At the hybrid DFT (HSE06) level, substitutional tantalum on the aluminum site in aluminum arsenide (net charge +2 e) (remark: from a small supercell, whose images affect the defect strongly) shows a d_Ta–As (4 nearest As) of 2.48 Å and a Ta–As stretching force constant for the 4 nearest As neighbors of 10.2 eV/Å².